Sr2CrO4 [Pnma] was studied in r²SCAN+U shifted to the HSE06 gap, where its n (E ∥ a, λ = 589 nm) equals 2.01, its refractive index n along [010] at λ = 589 nm equals 1.95 and its refractive index along the c axis at 589 nm equals 1.90.
Within r²SCAN+rVV10 shifted to the HSE06 gap, C6H9FO4 [P212121] is found to have a n (E ∥ a, λ = 589 nm) of 1.57, a refractive index n along [010] at λ = 589 nm of 1.59 and a refractive index along the c axis at 589 nm of 1.54.